Within AM05, Ta substituting for Mo in wolframite-type MgMoO4 (P2/c) (1 in 4) is found to have a net spin magnetic moment per cell of 1 μ_B and a maximum local spin moment of 0.192 μ_B.
Within DFT-r2SCAN, an Al_Ge center (next to 1 S) in SnGe3S2Te2 (Pm) (1 in 12) (remark: doubtful: it includes the strain energy of another functional's geometry) is found to have a substitution energy of -0.24 eV.